HfSSe (C2/m) / r²SCAN / me* 0.56 mₑ
corundum-type In₂O₃, point defect Ca_{In}, 1 in 16 / r²SCAN / lattice parameter along the a axis 5.523 Å / length of lattice vector c 14.62 Å / ⟨d⟩ from the doped site to its 6 NNs 2.320 Å / ΔV_atom/V_atom 0.996 %
(101) Nb₄WGe₃ surface (I4/mcm), 11.4 Å film / GGA-PBEsol / calculated VBM–CBM gap 0.00 eV
Au4Cu2Li3 (C2/m) / r²SCAN / D_calc 11.72 g/cm^3 / mean NN distance 2.625 Å / lattice parameter along the a axis 11.70 Å / unit cell dimension b 3.963 Å / length of lattice vector c 6.030 Å / β (conventional cell) 108.5 degrees
BaZnIn (C2/m) / PET-OMat-S (machine-learned potential) (remark: doubtful: it relaxed to a cell whose proportions differ from the given one's by over 8%) / lowest optical phonon frequency at Γ (imaginary shown as negative) 42.08 1/cm
(001) TiNiP surface (Pnma), 10.3 Å film / HSE (remark: doubtful: it includes the strain energy of another functional's geometry) / specific surface energy 2.48 J/m²
(100) Ag₂Ga₂SSe₃ surface (C2), 10.9 Å film / r²SCAN+D3(BJ) / specific surface energy 0.83 J/m²
full-Heusler NbNi₂Sn / r²SCAN+rVV10 / near-Fermi-level density of states (DOS, window half-width ≈ 0.4 eV) 0.608 states/eV per atom